Computed values

compound	symmetry	theory	enthalpy of formation [eV per atom]
Ti₂NbZn	I4/mmm	r2SCAN+rVV10	-0.08
Li₂SnSe₃	Cc	hybrid DFT (HSE06)	-0.94
Ag₄Au₃	Immm	DFT (r2SCAN)	-0.07
Li₂EuGeSe₄	I-42m	DFT (r2SCAN)	-1.28